DFT results

According to HSE, an As vacancy near the interface of Al2O3 on In0.5Ga0.5As(110) (0.6 Å into the In0.5Ga0.5As from interface 1, the upper (110) face of In0.5Ga0.5As against Al2O3, at a site bonded to 1 Al + 2 Ga + 1 In) (remark: one site in one model; one charge is only metastable; this method missed its lab check; includes rebonding) has a defect transition level above the valence band of In0.5Ga0.5As for charge +2 → +1, without lattice relaxation after the transition of 0.23 eV, a lattice relaxation energy following the vertical +2 → +1 transition of 0.68 eV and a mass-weighted atomic displacement on charge capture or emission, ΔQ (+2/+1) of 7.5 amu^½ Å.